1. ferroelectric LiNbO3 (space group R3c), vanadium (V, which isn't a vacancy) on Nb's site: hybrid DFT (HSE06) minimum V–O interatomic distance in charge state 0 1.70 Å, off-center distance of the V dopant, charge state 0 0.09 Å, minimum V–O interatomic distance in charge state -1 1.71 Å, off-center distance of the V dopant, charge state -1 0.07 Å, minimum V–O interatomic distance in charge state -2 1.94 Å, off-center distance of the V dopant, charge state -2 0.09 Å
2. tetragonal perovskite TiBaO₃, vanadium-for-barium substitution: DFT (r2SCAN) (remark: the perfect host is probably unstable at 0 K) minimum V–O interatomic distance in charge state +3 1.58 Å, off-center distance of the V dopant, charge state +3 1.24 Å, minimum V–O interatomic distance in charge state +1 1.96 Å, off-center distance of the V dopant, charge state +1 1.06 Å, minimum V–O interatomic distance in charge state 0 2.00 Å, off-center distance of the V dopant, charge state 0 0.92 Å